First-principles data

Within rev-vdW-DF2, Hf(NH)F adsorbed on the Hf/N termination of HfN(100) (remark: this method missed its lab check) is found to have a formation energy relative to Hf(s), HF(g), NH$_3$(g) and H$_2$(g) of -3.23 eV.
the reaction tmeda* → CH3N(CH3)CH2CHN(CH3)CH3* + H* on Ni-terminated δ-Ni2Si(100) (axes b < a < c) (tmeda: tetramethylethylenediamine) was studied in harmonic transition-state theory on optB88-vdW//rev-vdW-DF2 (remark: the same calculation in rev-vdW-DF2 missed its lab check on barriers), where its base-10 logarithm of the forward reaction rate constant in s⁻¹ at 200 °C equals 1.1, its base-10 logarithm of the forward reaction rate constant in s⁻¹ at 300 °C equals 3.3, its base-10 logarithm of the forward reaction rate constant in s⁻¹ at 400 °C equals 4.9, its 300 °C reverse rate constant per site at unit coverages, log10(k/s⁻¹) equals 5.9 and its log10 of the reactive sticking probability at 300 °C equals 0.0.
C substituting for Si at the (112)[1-10] symmetric tilt grain boundary in C11b WSi2 (one solute atom per 0.82 nm²) was studied in PBEsol (remark: not checked against measurements), where its ΔW$_{sep}$ per solute atom (Rice-Wang), solute at the most stable site of either fracture surface, negative for embrittlement equals 0.84 eV.
C replacing O (C$_\text{O}$) in beta-gallium sesquioxide (C2/m) (charge +1, spin 1/2, on the O site with 3 Ga at a mean 1.87 Å, about Cs symmetry, nucleus: Ga with 5 O at 1.91 to 2.10 Å and 1 C at 2.27 Å, 2.27 Å from the atom with the most spin) was studied in DD-PBE0 on HSE06 geometries (remark: this charge is never the stable one), where its net unpaired spin inside the atomic Voronoi polyhedron equals 0.076 electrons.
CH$_3$CNCH* dissociation to CH$_2$CNCH* + H* at the (111) surface of iridium was studied in rev-vdW-DF2, where its length of the breaking C-H bond in the transition state equals 1.50 Å, its rigid-slab imaginary frequency at the first-order saddle point, given as a positive number equals 750 cm-1, its Bader charge on the adsorbate in the transition state (net) equals -0.21 e and its zero-point energy contribution to the forward activation barrier equals -0.13 eV.
R3m InGaZnO$_4$ with 25% of the In atoms replaced by Ta (3.1×10²¹ cm⁻³) (gallium and zinc occupying different crystal layers, neutral dopant superlattice, r2SCAN cell parameters of the undoped host, SOC excluded) was studied in HSE06 on r²SCAN geometries (remark: not checked against measurements), where its mean energy of the second-lowest majority-spin Ta d level in the conduction band (above the valence band edge) equals 5.36 eV, its bottom of the second-lowest majority-spin Ta d level in the conduction band (above the valence band edge) equals 5.01 eV, its top of the second-lowest majority-spin Ta d level in the conduction band (above the valence band edge) equals 5.59 eV, its filling of the second-lowest majority-spin Ta d level in the conduction band equals 0.0 % and its share on Ta of the second-lowest majority-spin Ta d level in the conduction band equals 65 %.
Within B2GP-PLYP-D3(BJ)//ωB97X-D3(BJ), bond scission in a free ZnH(CF$_3$) molecule to form ZnH and CF$_3$ (remark: not checked against measurements) is found to have a bond dissociation energy (BDE) at 0 K of 3.10 eV.
the aqueous cleavage of the Al-O bond of Al(OH)2(H2O)-OAl(OH)2(H2O) (a cluster model of Al2O3) by HBr (3 further explicit waters, etchant at 1 mol/L, its parts already together, direct path with no adduct) was studied in ωB97M-V/SMD//B3LYP-D4 (remark: this method missed its lab check; includes the metal's uptake of water; the metal may hold too few waters; forms with a further bridge, which can be much lower, were left out), where its ΔE$_{elec}$ of the reactant complex vs. separated reactants equals -116.7 kJ/mol, its electronic energy of the transition state relative to the separated reactants (Al-Br forms and Al-O breaks) equals -66.0 kJ/mol and its electronic energy change from the isolated reactants to the product complex equals -69.0 kJ/mol.
Within rev-vdW-DF2, the band of the Si-H stretch of SiH bonded to Ge and two Si (one mode per cell) at the reacting site before the step H* + H* → H2(g) (at two bonded surface atoms (Ge-H and Ge-H)) on Si(110) with an adlayer of H (simulation cell of 1.3 nm²) is found to have an average length of the stretching bonds of 1.507 Å.
Within r²SCAN-D4/SMD//B3LYP-D4 with 12 explicit outer waters, the reaction [Ni(NH$_3$)(H$_2$O)$_5$]²⁺ ⇌ [Ni(NH$_3$)(OH)(H$_2$O)$_4$]⁺ + H⁺ in aqueous solution (remark: the same calculation in ωB97M-V/SMD missed its lab check; the method's mean absolute error on like measurements is 2.6 log units) is found to have an acid ionization constant (pK_a) at 25 °C of 4.9.
Mo(CO)6 adsorbed on amorphous MoO$_3$ with 4.1 × 10¹⁴ OH/cm² (model of Mo native oxide) (supercell area of 1.46 nm²) was studied in transition-state theory on HSE06-D3(BJ)//r²SCAN+rVV10 (remark: not checked against measurements; one patch of a glass that a learned potential made), where its activation energy for molecular desorption from the Arrhenius equation at 250 °C equals 0.56 eV, its decadic logarithm of the molecular desorption rate constant in s⁻¹ at 150 °C equals 10.2, its decadic logarithm of the molecular desorption rate constant in s⁻¹ at 250 °C equals 11.5, its decadic logarithm of the molecular desorption rate constant in s⁻¹ at 350 °C equals 12.4 and its decadic logarithm of the molecular desorption rate constant in s⁻¹ at 450 °C equals 13.0.
Within r2SCAN, Y,Ta-codoped polar orthorhombic ZrO$_2$ (Pca2₁) with 6.25% Y and 6.25% Ta on the cation sites ((001) film, -2% biaxial strain, one Zr$_{28}$Y$_2$Ta$_2$O$_{64}$ SQS) (remark: not checked against measurements) is found to have a mean static dielectric constant at fixed strain of 24.3, a low-frequency dielectric constant along the growth direction at constant strain of 26.8, a ⟨ε$_∞$⟩ of 5.03, a static k value along the long a-axis at fixed strain of 20.9, a static dielectric constant along b at fixed strain of 25.4 and a clamped static relative permittivity along the polar axis c of 26.8.
Within r2SCAN, P replacing Si next to a H interstitial (P$_\text{Si}$–H$_\text{i}$) in zinc-blende SiGe (an ordered alloy, charge 0, C3v symmetry, local vibrational mode: the highest of 2, mainly a stretch of P-H) (remark: may depend on the cell's size and k-points) is found to have a kinetic energy distribution (KED) fraction for the H atom in the defect of 0.98, a kinetic energy distribution (KED) fraction for the P atom in the defect of 0.02 and a displacement angle θ relative to ⟨111⟩ (defect H) of 0 °.
pseudomorphic Pd on W(110) was studied in r²SCAN+rVV10 (remark: this method missed its lab check on wetting; this method wrongly makes the bulk metal magnetic), where its per-atom energy of deposited monolayer 1 relative to the unstrained bulk metal (negative if the film wets the substrate) equals -0.89 eV, its ΔE$_f$ (ML 2) per atom vs. unstrained bulk metal equals 0.01 eV, its ΔE$_f$ (ML 3) per atom vs. unstrained bulk metal equals 0.17 eV and its change in surface energy on adding the first monolayer, relative to the bulk metal equals -2.02 J/m2.
Within transition-state theory on HSE06-D3(BJ)//r²SCAN+rVV10, H2O adsorbed on a full inhibitor layer of butylphosphonic acid (bound by BuPO3H2 + OH* → PC4H10O3* + H2O; 3.4 per nm²) on amorphous SiO$_2$ with 4.1 OH/nm² (supercell area of 1.45 nm²) (remark: r2SCAN+rVV10 missed its lab check on layers' densities and losses; one patch of a glass that a learned potential made; the slab has a lower form) is found to have an activation energy for molecular desorption from the Arrhenius equation at 250 °C of 0.76 eV, a decadic logarithm of the molecular desorption rate constant in s⁻¹ at 150 °C of 7.0, a decadic logarithm of the molecular desorption rate constant in s⁻¹ at 250 °C of 8.8, a decadic logarithm of the molecular desorption rate constant in s⁻¹ at 350 °C of 10.0 and a decadic logarithm of the molecular desorption rate constant in s⁻¹ at 450 °C of 10.8.
Bi on Hf's site in monoclinic HfO2 (P21/c) (net spin 1 μB at charge 0 and 0 μB at charge -1) was studied in HISS (remark: one charge is never the lowest (negative U); such values missed their lab check), where its emission linewidth at 0 K for electron capture by the 0 charge state equals 0.63 eV.